Computed values

B2CNi2U [I4/mmm] | r²SCAN | density of states at the Fermi level 0.79 per eV per atom